{"compound": "α-Al2O3", "space_group": "R-3c", "system": "Rh atom occupying an Al lattice site, charge -3, spin 1/2, about C1 symmetry, nucleus: O with 3 Al at 1.79 to 1.86 Å and 1 Rh at 2.12 Å, 2.12 Å from the atom with the most spin", "method": "r²SCAN on HSE06 geometries", "remark": "this charge is never the stable one", "nuclear quadrupole coupling constant of ¹⁷O [MHz]": -1.26, "∫(ρ↑ − ρ↓) dV over the atom's Voronoi cell [electrons]": 0.059}
{"compound": "baddeleyite-type HfO2", "system": "Zr–Cu defect pair (Zr_Hf–Cu_i), charge 0, spin 1/2, about C1 symmetry, nucleus: O with 1 Cu at 1.95 Å and 3 Hf at 2.11 to 2.17 Å, 4.03 Å from the atom with the most spin", "method": "r²SCAN on HSE06 geometries", "remark": "this charge is never the stable one", "nuclear quadrupole coupling constant of ¹⁷O [MHz]": -2.16, "∫(ρ↑ − ρ↓) dV over the atom's Voronoi cell [electrons]": 0.060}
{"compound": "monoclinic ZrO2", "system": "Si–Sr defect pair (Si_Zr–Sr_Zr), charge -1, spin 1/2, about C1 symmetry, nucleus: O with 3 Zr at 2.03 to 2.14 Å, 2.68 Å from the atom with the most spin", "method": "r²SCAN on HSE06 geometries", "remark": "this charge is never the stable one", "nuclear quadrupole coupling constant of ¹⁷O [MHz]": -0.41, "∫(ρ↑ − ρ↓) dV over the atom's Voronoi cell [electrons]": 0.039}